Simulation summary

At the DFT (r2SCAN) level, TiTaRe2Mo2 (Pm) (2 + 2 superlattice) shows a calculated density of 13.27 g cm⁻³, an average nearest-neighbor distance ⟨d_NN⟩ of 2.732 Å, an a of 5.202 Å, a length of lattice vector b of 5.193 Å, a unit-cell edge length c of 7.350 Å and a β angle of the conventional unit cell of 90.03 degrees.
According to DFT (PBEsol), PtSnZr2 (Amm2, No. 38) (1 + 1 superlattice) has a calculated density of 10.02 g cm⁻³, an average nearest-neighbor distance ⟨d_NN⟩ of 2.766 Å, an a of 4.159 Å, a length of lattice vector b of 3.714 Å, a unit-cell edge length c of 10.65 Å and an average distance between Sn and its 9 nearest neighbours of 2.900 Å.